First-principles data

Calculations on the band of the C-H stretch of CH3 bonded to N (one mode per cell) at the reacting site after the step O-H* + HfCp(NMe2)3 → O-Hf(NMe2)3* + CpH on α-cristobalite SiO2(101) with a single-silanol density of 4.9 nm⁻² (1.6 nm² cell) with DFT-PBEsol (remark: not checked against measurements; the product may have lower forms) yield a per-cell infrared absorption intensity for light polarized normal to the surface of 4.4 km/mol.